First-principles data

Calculations on In/V co-substituted rutile TiO2 (1 In and 1 V per 8 f.u., each replacing one Ti) (lowest-energy configuration found, zero stress, space group P1) with DD-PBE0 on r2SCAN+rVV10 geometries (remark: not checked against measurements) yield a calculated band gap of 2.96 eV.
Calculations on wurtzite AlN with Lu on 8.33% of the cation sites ((0001) film at +1% biaxial strain, one quasi-random Al44Lu4N48 cell) with HSE06 on r2SCAN+rVV10 geometries (remark: this method missed its lab check) yield a calculated band gap (counting any defect levels) of 5.07 eV.
Calculations on Sc-doped polar orthorhombic ZrO2 (Pca2₁) with Sc on 6.25% of cation sites and charge-compensating vacancies on 1.56% of O sites (epitaxially strained to the (111) plane of the polar phase at 0% biaxial strain, in its own lowest-energy orientation, single Zr30Sc2O63 SQS) with HSE06 on r2SCAN+rVV10 geometries (remark: not checked against measurements) yield a calculated band gap (counting any defect levels) of 4.93 eV.
Calculations on zb-Al0.67Sc0.33N:Y with Y on 12.5% of cation sites (fully relaxed, single Al26Sc16Y6N48 SQS) with HSE06 on r2SCAN+rVV10 geometries (remark: this method missed its lab check) yield a calculated band gap (counting any defect levels) of 3.59 eV.